the aqueous cleavage of the Ti-O bond of Ti(OH)3-OTi(OH)3 (a cluster model of TiO2) by H3PO4, 2 further explicit waters, etchant at 1 mol/L, a path on which the metal first binds the new group; ωB97M-V/SMD//B3LYP-D4 (remark: this method missed its lab check; includes the metal's uptake of water; the metal may hold too few waters; forms with a further bridge, which can be much lower, were left out); electronic energy of the reactant complex relative to the separated reactants -91.8 kJ/mol; electronic energy of the first transition state relative to the separated reactants (Ti-O forms) -91.7 kJ/mol; electronic energy of the intermediate relative to the separated reactants (with the bond whole and a new group other than water on the metal) -123.7 kJ/mol; electronic energy of the second transition state relative to the separated reactants (Ti-O breaks) -61.1 kJ/mol; electronic energy of the product complex relative to the separated reactants -89.1 kJ/mol
cleavage of the Si–Si bond in the Si cluster model Si(SiH3)2(OH)-SiH3 by aqueous OH⁻, explicit solvation by 6 further H2O, 1 mol dm⁻³ etchant, by an associative mechanism; ωB97M-V/SMD//B3LYP-D4 (remark: this method missed its lab check); electronic energy of the reactant complex relative to the separated reactants -83.2 kJ/mol; electronic energy of the first transition state relative to the separated reactants (Si-O forms and H transfer) -29.6 kJ/mol; electronic energy of the first intermediate relative to the separated reactants (adduct) -54.4 kJ/mol; electronic energy of the second transition state relative to the separated reactants (Si-Si breaks) -39.1 kJ/mol; electronic energy of the second intermediate relative to the separated reactants (with the bond broken and a new group on the center) -58.1 kJ/mol; electronic energy of the third transition state relative to the separated reactants (H transfer) -45.7 kJ/mol
aqueous Cd–Se oxidation reaction between H2O2 and the Cd(OH)(H2O)2–SeH molecular cluster model of CdSe, 1 M etchant, +3 explicit H2O, multi-step oxidation; ωB97M-V/SMD//B3LYP-D4 (remark: this method missed its lab check; includes the metal's uptake of water; the metal may hold too few waters); electronic energy of the reactant complex relative to the separated reactants -82.4 kJ/mol; electronic energy of the first transition state relative to the separated reactants (Cd-O forms and 2 H transfers) -41.0 kJ/mol; electronic energy of the intermediate relative to the separated reactants (with the bond whole and a new group other than water on the metal) -76.4 kJ/mol; electronic energy of the product complex relative to the separated reactants -204.4 kJ/mol
aqueous ScCl2(H2O)-NHSc(OH)2(H2O) + H3PO4 reaction (Sc–N cleavage, ScN cluster model), microsolvated by 3 extra waters, 1 mol/L etchant, metal binds the entering ligand first; ωB97M-V/SMD//B3LYP-D4 (remark: this method missed its lab check; includes the metal's uptake of water; the metal may hold too few waters; forms with a further bridge, which can be much lower, were left out); electronic energy of the reactant complex relative to the separated reactants -211.2 kJ/mol; electronic energy of the first transition state relative to the separated reactants (Sc-O forms) -180.3 kJ/mol; electronic energy of the intermediate relative to the separated reactants (with the bond whole and a new group other than water on the metal) -249.8 kJ/mol; electronic energy of the product complex relative to the separated reactants -295.0 kJ/mol
the aqueous cleavage of the Zr-O bond of Zr(OSiH3)2(OH)-OSiH3 (a cluster model of a silicate of Zr) by H2O2 (keeping its O-O bond), 3 further explicit waters, etchant at 1 mol/L, a path on which the metal first binds the new group; ωB97M-V/SMD//B3LYP-D4 (remark: this method missed its lab check; includes the metal's uptake of water; the metal may hold too few waters; forms with a further bridge, which can be much lower, were left out); electronic energy of the reactant complex relative to the separated reactants -103.3 kJ/mol; electronic energy of the first transition state relative to the separated reactants (Zr-O forms) -77.3 kJ/mol; electronic energy of the first intermediate relative to the separated reactants (with the bond whole and a new group other than water on the metal) -102.9 kJ/mol; electronic energy of the second transition state relative to the separated reactants (2 H transfers) -63.5 kJ/mol; electronic energy of the second intermediate relative to the separated reactants (with the bond whole and a new group other than water on the metal) -97.5 kJ/mol; electronic energy of the third transition state relative to the separated reactants (2 H transfers) -83.3 kJ/mol
SiH(GeH3)2-H cluster modelling SiGe, with its Si-H bond oxidized by H2O2 + HF in aqueous solution, multi-step oxidation pathway, 3 extra explicit waters, 1 mol L⁻¹ pre-associated etchant; ωB97M-V/SMD//B3LYP-D4 (remark: this method missed its lab check); electronic energy of the reactant complex relative to the separated reactants -20.7 kJ/mol; electronic energy of the first transition state relative to the separated reactants (Si-O forms and H transfer) 93.8 kJ/mol; electronic energy of the intermediate relative to the separated reactants (adduct) 67.6 kJ/mol; electronic energy of the second transition state relative to the separated reactants (H-O forms, Si-H breaks and O-O breaks) 99.8 kJ/mol; electronic energy of the product complex relative to the separated reactants -443.3 kJ/mol
aqueous-phase scission of the indium–nitrogen bond in In(NH2)2(NH3)-NHIn(NH2)2(NH3) (a molecular model for InN) by the F⁻ ion, microsolvated by 3 extra waters, 1 mol/L etchant, metal binds the entering ligand first; ωB97M-V/SMD//B3LYP-D4 (remark: this method missed its lab check; includes the metal's uptake of water; the metal may hold too few waters; forms with a further bridge, which can be much lower, were left out); electronic energy of the reactant complex relative to the separated reactants -200.8 kJ/mol; electronic energy of the first transition state relative to the separated reactants (In-F forms) -155.2 kJ/mol; electronic energy of the intermediate relative to the separated reactants (with the bond whole and a new group other than water on the metal) -170.5 kJ/mol; electronic energy of the second transition state relative to the separated reactants (In-N breaks) -146.4 kJ/mol; electronic energy of the product complex relative to the separated reactants -160.1 kJ/mol
breaking of the Si-O bond in a cluster model of SiO2, SiF3-OSi(OH)3, on reaction with HF2⁻ in the aqueous phase, explicit solvation by 6 further H2O, 1 mol dm⁻³ etchant, by an associative mechanism; ωB97M-V/SMD//B3LYP-D4 (remark: this method missed its lab check); electronic energy of the reactant complex relative to the separated reactants -50.1 kJ/mol; electronic energy of the first transition state relative to the separated reactants (Si-F forms) -46.0 kJ/mol; electronic energy of the first intermediate relative to the separated reactants (adduct) -92.0 kJ/mol; electronic energy of the second transition state relative to the separated reactants (Si-F forms and H transfer) -73.6 kJ/mol; electronic energy of the second intermediate relative to the separated reactants (adduct) -120.8 kJ/mol; electronic energy of the third transition state relative to the separated reactants (H transfer) -116.8 kJ/mol
Sc–O bond-breaking reaction between OH⁻ and Sc(OH)2(H2O)-OSi(OH)3 (scandium silicate in the cluster approximation) under aqueous conditions, explicit solvation by 3 extra waters, 1 molar etchant, hydrolytic mechanism; ωB97M-V/SMD//B3LYP-D4 (remark: this method missed its lab check; includes the metal's uptake of water; the metal may hold too few waters; forms with a further bridge, which can be much lower, were left out); electronic energy of the reactant complex relative to the separated reactants -151.9 kJ/mol; electronic energy of the transition state relative to the separated reactants (Sc-O breaks) -119.7 kJ/mol; electronic energy of the product complex relative to the separated reactants -135.6 kJ/mol
the aqueous cleavage of the Si-Si bond of Si(SiH3)F2-SiH3 (a cluster model of silicon) by HF2⁻, no further explicit waters, etchant at 1 mol/L, associative path; ωB97M-V/SMD//B3LYP-D4 (remark: this method missed its lab check; with so few waters the separated reactants lie too high, so the etchant seems too reactive); electronic energy of the reactant complex relative to the separated reactants -17.9 kJ/mol; electronic energy of the intermediate relative to the separated reactants (adduct) -63.1 kJ/mol; electronic energy of the second transition state relative to the separated reactants (Si-Si breaks and H transfer) 0.1 kJ/mol; electronic energy of the product complex relative to the separated reactants -207.2 kJ/mol
Ge-H bond cleavage in GeH2(SiH3)-H, a SiGe cluster model, by aqueous acid hydrolysis with H3O⁺, 3 additional explicit water molecules, 1 M etchant, direct pathway without adduct formation; ωB97M-V/SMD//B3LYP-D4 (remark: this method missed its lab check); electronic energy of the reactant complex relative to the separated reactants -19.9 kJ/mol; electronic energy of the transition state relative to the separated reactants (Ge-O forms, Ge-H breaks and 2 H transfers) 95.2 kJ/mol; electronic energy of the product complex relative to the separated reactants -2.5 kJ/mol
breaking of the Si-Ge bond in a cluster model of SiGe, SiH2(GeH3)-GeH3, on reaction with HF2⁻ in the aqueous phase, 1 additional explicit water molecule(s), etchant 1 mol/L, associative pathway; ωB97M-V/SMD//B3LYP-D4 (remark: this method missed its lab check; with so few waters the separated reactants lie too high, so the etchant seems too reactive); electronic energy of the reactant complex relative to the separated reactants -15.3 kJ/mol; electronic energy of the first transition state relative to the separated reactants (Si-F forms) 14.3 kJ/mol; electronic energy of the intermediate relative to the separated reactants (adduct) 1.7 kJ/mol; electronic energy of the second transition state relative to the separated reactants (Si-Ge breaks and 2 H transfers) 64.1 kJ/mol; electronic energy of the product complex relative to the separated reactants -105.5 kJ/mol
the aqueous cleavage of the Hf-O bond of Hf(OSiH3)2(OH)-OSiH3 (a cluster model of a silicate of Hf) by HCl, 3 further explicit waters, etchant at 1 mol/L, its parts already together, a path on which the metal first binds the new group; ωB97M-V/SMD//B3LYP-D4 (remark: this method missed its lab check; includes the metal's uptake of water; the metal may hold too few waters; forms with a further bridge, which can be much lower, were left out); electronic energy of the reactant complex relative to the separated reactants -154.7 kJ/mol; electronic energy of the first transition state relative to the separated reactants (Hf-Cl forms) -125.6 kJ/mol; electronic energy of the first intermediate relative to the separated reactants (with the bond whole and a new group other than water on the metal) -154.1 kJ/mol; electronic energy of the second transition state relative to the separated reactants (2 H transfers) -111.2 kJ/mol; electronic energy of the second intermediate relative to the separated reactants (with the bond whole and a new group other than water on the metal) -125.6 kJ/mol; electronic energy of the third transition state relative to the separated reactants (Hf-O breaks) -101.6 kJ/mol
breaking of the Si-N bond in a cluster model of SiCN, SiF3-NHSi(CH3)3, on reaction with HF2⁻ in the aqueous phase, explicit solvation by 3 further H2O, 1 mol dm⁻³ etchant, by an associative mechanism; ωB97M-V/SMD//B3LYP-D4 (remark: this method missed its lab check); electronic energy of the reactant complex relative to the separated reactants -29.3 kJ/mol; electronic energy of the first transition state relative to the separated reactants (Si-F forms and H transfer) -34.9 kJ/mol; electronic energy of the first intermediate relative to the separated reactants (adduct) -82.5 kJ/mol; electronic energy of the second transition state relative to the separated reactants (2 H transfers) -55.6 kJ/mol; electronic energy of the second intermediate relative to the separated reactants (adduct) -87.4 kJ/mol; electronic energy of the third transition state relative to the separated reactants (Si-O forms) -85.9 kJ/mol
the aqueous oxidation of the Si-C bond of Si(OH)2F-CH3 (a cluster model of a low-k organosilicate) by peracetic acid, 3 further explicit waters, etchant at 1 mol/L, multistep oxidation; ωB97M-V/SMD//B3LYP-D4 (remark: this method missed its lab check); electronic energy of the reactant complex relative to the separated reactants -46.4 kJ/mol; electronic energy of the first transition state relative to the separated reactants (Si-O forms and H transfer) 7.3 kJ/mol; electronic energy of the intermediate relative to the separated reactants (adduct) -4.5 kJ/mol; electronic energy of the product complex relative to the separated reactants -387.6 kJ/mol
the aqueous cleavage of the Si-O bond of SiF3-OSn(OH)3 (a cluster model of a silicate of Sn) by HF2⁻, 3 further explicit waters, etchant at 1 mol/L, associative path; ωB97M-V/SMD//B3LYP-D4 (remark: this method missed its lab check; includes the metal's uptake of water; the metal may hold too few waters; forms with a further bridge, which can be much lower, were left out); electronic energy of the reactant complex relative to the separated reactants -124.6 kJ/mol; electronic energy of the first transition state relative to the separated reactants (Si-F forms and 2 H transfers) -110.7 kJ/mol; electronic energy of the first intermediate relative to the separated reactants (adduct) -150.0 kJ/mol; electronic energy of the second transition state relative to the separated reactants (2 H transfers) -119.6 kJ/mol; electronic energy of the second intermediate relative to the separated reactants (adduct) -145.7 kJ/mol; electronic energy of the third transition state relative to the separated reactants (Si-O forms and H transfer) -123.5 kJ/mol